Computed values

Compound; Space group; System; Functional; Remark; Result
GaN; -; iron-on-gallium substitution complexed with a boron-on-gallium substitution (Fe_Ga–B_Ga), overall spin moment 4 μB when the defect charge is +1, 5 μB when it is 0; HISS + one-dimensional multiphonon theory with HSE06 coupling; "may be a broken-symmetry spin state; the carrier changes its orbital on the way; from an extrapolated curve; such values missed their lab check badly, and real capture can be far faster"; direct multiphonon hole capture cross-section at 300 K, charge state 0 3e-17 cm²
α-Al2O3; R-3c; Ni on Al's site, charge 0, spin 1/2, about C1 symmetry, nucleus: Al with 6 O at 1.84 to 1.98 Å, 3.49 Å from the atom with the most spin; hybrid DFT (HSE06); the isotropic part lacks core polarization; "smallest-magnitude principal value of the ²⁷Al hyperfine tensor 2.27 MHz; ²⁷Al principal hyperfine constant Aii (middle in magnitude) 2.65 MHz; aluminum-27 A-tensor principal value with the largest magnitude 4.81 MHz"